DFT results

IrKTe$_2$ (P$\bar{3}$m1) / MS2 / volume 27.7 Å³ per atom